Simulation summary

Q: What does LAK ΔSCF on r2SCAN geometries give for a Ga atom (neighbours O at 1.86, 1.88, 1.89, 2.02 and 2.08 Å; nearest metal Ga at 3.03 Å; 2.83 Å from the defect) at interstitial H (charge +1; as a hydroxyl; nearest metals Ga at 2.5 Å, In at 2.7 Å, Ga at 2.8 Å, Zn at 2.8 Å and In at 2.9 Å) in amorphous In-Ga-Zn oxide (In:Ga:Zn = 2:2:1) (remark: not checked against measurements; a learned potential made the glass; without the cell's charged background, about 0.2 eV higher per unit of positive charge)?
A: The Ga 2p binding energy relative to the average for gallium in the defect-free film is 0.72 eV.

Q: What does a mean-field microkinetic model on r2SCAN+rVV10//rev-vdW-DF2 (worse than guessing on published processes) give for thermal ALD of Ru on Ru(0001) from Ru(acac)3, then NH3, then H2 (doses: 10 Pa for 2 s then 100 Pa for 10 s then 100 Pa for 10 s, with 5 s purges, acac: acetylacetonate) (remark: this model missed its lab check; the model has no sink for the precursor's carbon, so any that stays limits growth; self-limited growth)?
A: The net Ru gain per ALD cycle at a substrate temperature of 300 °C is 0.94 atoms/nm² and the net Ru gain per ALD cycle at a substrate temperature of 400 °C is 1.1 atoms/nm².